First-principles data

[DFT-PBE] Au6InSn (space group Pmm2), on the lattice of Cu6InSn (remark: doubtful): density of states within about 0.2 eV of the Fermi level = 0.309 states/eV per atom
[PBE+D3(BJ)] Li2AuGe (space group F-43m), on the lattice of Li2AuSn: density of states within about 0.2 eV of the Fermi level = 0.282 states/eV per atom, mean Fermi velocity = 9.030 10⁵ m/s
[DFT (r2SCAN)] Ba2TiVO6 (space group P4/mmm): density of states within about 0.2 eV of the Fermi level = 0.187 states/eV per atom, spin polarisation near the Fermi level = 99.95 %, largest spin moment on one atom = 1.031 μB
[DFT (r2SCAN)] C15 Pt2La (space group Fd-3m): density of states within about 0.2 eV of the Fermi level = 0.362 states/eV per atom
[DFT-PBE] RhSi (space group P21/c), -2.25% biaxial strain in the (001) plane: density of states within about 0.2 eV of the Fermi level = 0.113 states/eV per atom, mean in-plane stress, positive in tension = -8.614 GPa
[DFT-PBE] tetragonal RuFe2Pt (space group P4/mmm, tetragonal) (remark: not the ground state; doubtful: it relaxed to a cell whose proportions differ from the given one's by over 8%): density of states within about 0.2 eV of the Fermi level = 1.621 states/eV per atom, mean Fermi velocity = 2.078 10⁵ m/s, spin polarisation near the Fermi level = -22.30 %, largest spin moment on one atom = 2.923 μB
[DFT-PBEsol] CoCu (space group R-3m): density of states within about 0.2 eV of the Fermi level = 0.969 states/eV per atom, mean Fermi velocity = 3.458 10⁵ m/s, spin polarisation near the Fermi level = -64.36 %, largest spin moment on one atom = 1.575 μB, energy relative to the C2/m structure = 2.38 meV/atom
[DFT-PBE] rhombohedral NiAuZn2Ge2 (space group R3m, rhombohedral): density of states within about 0.2 eV of the Fermi level = 0.375 states/eV per atom
[DFT-PBEsol] orthorhombic LaZnSn (space group Ima2, orthorhombic), under uniaxial strain of -1.6% in the [010] direction: density of states within about 0.2 eV of the Fermi level = 0.649 states/eV per atom
[DFT-PBE] monoclinic Fe2PtNi (space group P2/m, monoclinic), under uniaxial strain of -1.5% in the [010] direction: density of states within about 0.2 eV of the Fermi level = 0.854 states/eV per atom, spin polarisation near the Fermi level = -54.88 %, largest spin moment on one atom = 2.839 μB, energy relative to the unstrained cell = 1.948 meV/atom, uniaxial stress, positive in tension = -3.770 GPa
[DFT (r2SCAN)] hcp elemental iron: density of states within about 0.2 eV of the Fermi level = 1.152 states/eV per atom, mean Fermi velocity = 3.841 10⁵ m/s
[DFT-PBE] tetragonal Ba2GaFeO4F2 (space group I4/mmm, tetragonal), at the lattice parameters of Ba2ScGaO4F2 (remark: doubtful): density of states within about 0.2 eV of the Fermi level = 0.269 states/eV per atom, spin polarisation near the Fermi level = -62.03 %
[DFT-PBEsol] TaAsCl (space group R3m), at 0.5 GPa: density of states within about 0.2 eV of the Fermi level = 0.462 states/eV per atom
[r²SCAN+rVV10] rhombohedral BiRuO3 (space group R3c, rhombohedral), +1.5% strain along [0001], no Poisson relaxation: density of states within about 0.2 eV of the Fermi level = 0.669 states/eV per atom
[LDA (VWN)] tetragonal Fe3Co (space group P4/mmm, tetragonal): density of states within about 0.2 eV of the Fermi level = 0.643 states/eV per atom, mean Fermi velocity = 3.520 10⁵ m/s, spin polarisation near the Fermi level = -4.02 %, largest spin moment on one atom = 2.574 μB
[LDA (VWN)] tetragonal Bi2Pd, under uniaxial strain of -1.2% in the [110] direction: density of states within about 0.2 eV of the Fermi level = 0.400 states/eV per atom, mean Fermi velocity = 8.948 10⁵ m/s